1. CaCl6CsSm (P-31c): r2SCAN+rVV10 distance to the next valence band 0.00 eV
2. BiCl4In (C2/c): r2SCAN+rVV10 distance to the next valence band 0.51 eV
3. Ag2GeSeTe2 (Cmc2_1): r2SCAN+rVV10 distance to the next valence band 0.15 eV
4. Ag2Br3Na (I4/mmm): r2SCAN+rVV10 distance to the next valence band 0.00 eV
5. Ca4F10Mg (I4/m): r2SCAN meta-GGA distance to the next valence band 0.01 eV
6. beta-O7P2Sn2 (P-1): r2SCAN meta-GGA distance to the next valence band 0.13 eV
7. C10H13N3O7 (P21): r2SCAN+rVV10 distance to the next valence band 0.00 eV
8. ordered K1.5Na0.5ZrTe3 (C2/m): r2SCAN+rVV10 distance to the next valence band 0.01 eV
9. barium tetragermanate-type BaO9Si4 (P321): r2SCAN meta-GGA distance to the next valence band 0.00 eV
10. C5H7I3N2 (P-1): r2SCAN+rVV10 distance to the next valence band 0.18 eV
11. In2(N2H6)F8·2H2O (P-1): r2SCAN+rVV10 distance to the next valence band 0.02 eV
12. Al7S10 (R32): r2SCAN meta-GGA distance to the next valence band 0.02 eV